Ru at the Ir(111)/α-quartz SiO2(0001) coincidence interface with O-terminated SiO2, solute coverage 1 atom per 0.83 nm², 13:4 coincidence cell, 13.9° rotation, SiO2 strained -0.4% and -0.4% | DFT-PBEsol (remark: not checked against measurements; an idealized interface, with no sites tried inside the SiO2; the partner has distorted) | min E_seg vs. substitutional solute in bulk Ir (E_seg < 0: segregation favored) -0.36 eV
amorphous Al2O3 surface bearing 7.2 OH groups per nm², reaction C3H7Cl2Si* + H* → C3H8 + Cl2Si* at a full inhibitor layer of trichloro(propyl)silane (bound by Si(nPr)Cl3 + H* → SiC3H7Cl2* + HCl; 2.7 per nm²), simulation cell cross-section 1.11 nm² | ωB97M-V//r2SCAN+rVV10 (remark: r2SCAN+rVV10 missed its lab check on layers' densities and losses; one patch of a glass that a learned potential made; the slab has a lower form) | ΔE_rxn (adsorbed products) 2.37 eV | reaction energy to the separated products 2.42 eV | E_des of the gaseous product 0.05 eV